DFT results

At the r2SCAN ΔSCF on r2SCAN+rVV10 geometries level, a surface Ga atom (bonded to 3 N, and to N of the adsorbate; level with the adsorbate-free surface's top heavy atom; Ga-N 1.92 to 1.96 Å, Ga-adsorbate N 1.96 Å) beside intact adsorbed Sn(NMe2)4 on pristine GaN(10-10) (adsorbed at a surface density of 1.01 × 10¹⁴ per cm²) (remark: its lab check passed, but had no case like this; its calibration, in a metal, may not carry over) shows a core-level Ga 2p3/2 binding energy (from the vacuum level of the adsorbate-free surface, calibrated to one measured line) of 1121.98 eV.
At the HSE06 ΔSCF on r2SCAN+rVV10 geometries level, a surface Ga atom (bonded to 4 O, and to 2 O of the adsorbate; 1.9 Å below the adsorbate-free surface's top heavy atom) beside the adsorbed product of the step OH* + HCOOH → O2CH* + H2O on OH-terminated β-Ga2O3(010) with 5.8 terminal and 5.8 bridging hydroxyls per nm² (adsorbed at a surface density of 0.73 × 10¹⁴ per cm²) (remark: its lab check passed, but had no case like this; its calibration, in a metal, may not carry over; the product may have lower forms) shows a core-level Ga 2p3/2 binding energy (from the vacuum level of the adsorbate-free surface, calibrated to one measured line) of 1122.85 eV.
According to r2SCAN ΔSCF on r2SCAN+rVV10 geometries, a surface Ga atom (bonded to 4 O, and to O of the adsorbate; 1.1 Å below the adsorbate-free surface's top heavy atom) beside the adsorbed product of the step O-TiCl3* + H2O → O-TiCl2(OH)* + HCl (earlier: TiCl4 binds at O-H and loses Cl as HCl) on non-crystalline InGaZnO4 carrying 6.9 OH per nm² of surface (adsorbed at a surface density of 0.86 × 10¹⁴ per cm²) (remark: its lab check passed, but had no case like this; one small patch, and a learned potential made the glass; the surface is metastable, as it has a lower form; its calibration, in a metal, may not carry over; the product may have lower forms) has a core-level Ga 2p3/2 binding energy (from the vacuum level of the adsorbate-free surface, calibrated to one measured line) of 1122.12 eV.
According to r2SCAN ΔSCF on r2SCAN+rVV10 geometries, a surface Ga atom (bonded to 3 As, and to N of the adsorbate; 0.2 Å below the adsorbate-free surface's top heavy atom; one of 2 alike) beside intact adsorbed Zr(NMe2)4 on pristine GaAs(110) (adsorbed at a surface density of 0.74 × 10¹⁴ per cm²) (remark: its lab check passed, but had no case like this; its calibration, in a metal, may not carry over) has a core-level Ga 2p3/2 binding energy (from the vacuum level of the adsorbate-free surface, calibrated to one measured line) of 1121.81 eV.